| Crystal | Space group | Theory | Result |
|---|---|---|---|
| orthorhombic Y₂GaBi | #63 | r2SCAN+rVV10 | average partial charge on yttrium by Bader partitioning 1.63 e; average partial charge on gallium by Bader partitioning -1.52 e; average partial charge on bismuth by Bader partitioning -1.74 e |
| monoclinic SrFe₄Am₃O₁₂ | #6 | r2SCAN+U | average partial charge on strontium by Bader partitioning 1.61 e; average partial charge on iron by Bader partitioning 1.89 e; average partial charge on americium by Bader partitioning 2.19 e; average partial charge on oxygen by Bader partitioning -1.31 e |